LDA predicts that C₂CsO₂Rb (space group Cmcm) (remark: doubtful: it includes the strain energy of another functional's geometry) has an energy of mixing from CsCO and RbCO in the I4/mmm structure of 8.161 meV/atom.
MS-B86bl predicts that C₄Cs₃O₄Rb (space group Amm2) (remark: doubtful: the cell and its end members may not have kept one structure) has an energy of mixing from CsCO and RbCO in the I4/mmm structure of 4.286 meV/atom.